[r²SCAN] amorphous InGaZnO4 (a-InGaZnO4), Zn atom (bonded to 4 O; 2.33 Å from the defect) at interstitial H (charge -1; as a hydroxyl; nearest metals Zn at 2.3 Å, In at 2.4 Å, Zn at 2.4 Å, Zn at 2.5 Å and Zn at 2.8 Å) (remark: such values missed their lab check; a learned potential made the glass; it may ionize in a larger cell; metals trap two of the electrons, and in HSE06 such forms are almost never as stable as charge +1; includes a lasting rearrangement of the glass): quadrupole coupling C_Q of ⁶⁷Zn = 28.3 MHz, field-gradient asymmetry η = 0.44
[HSE] rutile TiO2 [P42/mnm, No. 136], Na incorporated on the Ti sublattice (Na(Ti)) (remark: the host's gap is unsure): transition level above valence band (+1/-3) = 0.78 eV, transition level below conduction band (+1/-3) = 2.63 eV
[vdW-DF2] GeH4 on clean Ta(110), coverage 0.81 per nm², reacted: split into GeH (on Ta) and 3 × H (on Ta), 3 Ge-H bonds opened: shortest bond from adsorbate Ge to surface Ta = 2.64 Å
[B2GP-PLYP-D3(BJ)//ωB97X-D3(BJ)] the gas-phase dissociative ionization e⁻ + TaHCl2 → TaCl2⁺ + H + 2 e⁻ (remark: not checked against measurements): thermochemical threshold energy at 0 K = 10.72 eV
[transition-state theory on ωB97M-V//r²SCAN+rVV10] amorphous Ta2O5 with 4.7 OH/nm², HfCl4 adsorbed on a full inhibitor layer of butylphosphonic acid (bound by BuPO3H2 + OH* → PC4H10O3* + H2O; 4.7 per nm²), slab cell with a surface area of 1.27 nm² (remark: not checked against measurements; one patch of a glass that a learned potential made; the slab has a lower form; with estimated vibrations): Arrhenius activation energy of molecular desorption (250 °C) = 0.46 eV, log10 of the rate constant of molecular desorption in s⁻¹ (150 °C) = 11.0, log10 of the rate constant of molecular desorption in s⁻¹ (250 °C) = 12.1, log10 of the rate constant of molecular desorption in s⁻¹ (350 °C) = 12.8
[RPBE-D3//r²SCAN+rVV10] AlCl3 adsorbed on bare β-Si3N4(0001), coverage 0.67 per nm², reacted: split into Al (on N) and 3 × Cl (on Si), 3 Al-Cl bonds opened (remark: not checked against measurements; counts from the monomer, though the vapour can be largely dimers; the surface is metastable, as it has a lower form; other products may be lower): reactive adsorption energy from the gas (negative if exothermic) = -4.99 eV
[transition-state theory on optB88-vdW//r²SCAN+rVV10] clean (110) facet of Mo, reaction Mo(PhEt)2 → C16H19Mo* + H* (by C-H scission; Mo(PhEt)2 = bis(ethylbenzene)molybdenum) at a full inhibitor layer of bis(dimethylamino)dimethylsilane (bound by SiMe2(NMe2)2 → SiC6H17N2* + ½ H2; 2.0 per nm²), A = 1.54 nm², P = 10 Pa (remark: not checked against measurements; the inhibitors move aside, over an unknown barrier; with estimated vibrations): Arrhenius activation energy of the reaction from the adsorbed state (250 °C) = 1.24 eV, log10 of the rate constant of the reaction from the adsorbed state in s⁻¹ (250 °C) = 0.5, log10 of the reverse rate constant in s⁻¹ (250 °C) = 3.8
[HSE06-D3(BJ)//r²SCAN+rVV10] (0001) face of alpha-quartz SiO2 bearing 9.7 geminal silanols per square nanometer, etch step (*O)2SiF2 + CF4(g) → (*O)SiF3 + *OCF3 (CF4 breaking the Si-O back bond), 1.44 nm² slab model: theoretical gap of the thin slab with its surface states (before the step) = 7.41 eV, highest occupied level of the slab (before the step, relative to vacuum) = -9.11 eV, lowest unoccupied level of the slab (before the step, relative to vacuum) = -1.70 eV, theoretical gap of the thin slab with its surface states (at the transition state) = 3.34 eV, theoretical gap of the thin slab with its surface states (with the products adsorbed) = 7.39 eV